Calculated properties

monoclinic Co3Bi2S2 in #12 by SevenNet-0 (machine-learned potential) -> modulus of rigidity (Hill average) 9.95 GPa, Hill-averaged Young's modulus 26.81 GPa, VRH Poisson's ratio 0.347, v_L (polycrystal) 2.326 km/s, shear sound speed (polycrystalline) 1.125 km/s, elastic Debye temperature θ_D 139.0 K
cubic ScMg3 in #221 by PET-OMat-S (machine-learned potential) -> modulus of rigidity (Hill average) 16.19 GPa, Hill-averaged Young's modulus 42.92 GPa, elastic stiffness coefficient c11 46.18 GPa, elastic stiffness coefficient c12 38.32 GPa, elastic stiffness coefficient c44 37.21 GPa, VRH Poisson's ratio 0.325